Calculated properties

r²SCAN+rVV10 predicts that Ga<sub>2</sub>O<sub>7</sub>Si<sub>2</sub> (#14) has a ΔE<sub>f</sub> of -2.62 eV per atom.